DFT results

With DFT-r2SCAN, we obtain for Rh2Zr2Mg (space group Immm) a mean interband ε2 from 800 to 2500 nm of 30.

Calculations on AlMnO4 (space group I41md) with r²SCAN+U yield a mean interband ε2 from 800 to 2500 nm of 6.1.

Calculations on La2Co3 (space group P-3m1) with r²SCAN+rVV10 yield a mean interband ε2 from 800 to 2500 nm of 29.

With DFT-r2SCAN, we obtain for ZrCd (space group P4/nmm) a mean interband ε2 from 800 to 2500 nm of 35.

Calculations on V6YGe6 (space group P6/mmm) with DFT-r2SCAN yield a mean interband ε2 from 800 to 2500 nm of 43.

With DFT-r2SCAN, we obtain for NiTaB (space group P21/m) a mean interband ε2 from 800 to 2500 nm of 29.

Calculations on IrNi2V (space group I-4m2) with DFT-r2SCAN yield a mean interband ε2 from 800 to 2500 nm of 45.

Calculations on Ga2Ni4ScLa (space group P-6m2) with DFT-r2SCAN yield a mean interband ε2 from 800 to 2500 nm of 31.

With DFT-r2SCAN, we obtain for Ba3Ga2Ge2 (space group C2/m) a mean interband ε2 from 800 to 2500 nm of 16.

With DFT-r2SCAN, we obtain for Sc4NiC2Bi (space group P-6m2) a mean interband ε2 from 800 to 2500 nm of 23.

With DFT-r2SCAN, we obtain for Ni4Mg3P4 (space group Immm) a mean interband ε2 from 800 to 2500 nm of 15.

With DFT-r2SCAN, we obtain for CaHfTaIr2 (space group I-4m2) a mean interband ε2 from 800 to 2500 nm of 28.